1. tetragonal LaY2BiSe4 [P4/mmm]: LDA (remark: doubtful: the cell and its end members may not have kept one structure) ΔE_mix vs. Pm-3m LaY3Se4 and Pm-3m LaBi3Se4 53.02 meV per atom
2. tetragonal LaYBi2Se4 [P4/mmm]: LDA (remark: doubtful: the cell and its end members may not have kept one structure) ΔE_mix vs. Pm-3m LaY3Se4 and Pm-3m LaBi3Se4 54.43 meV per atom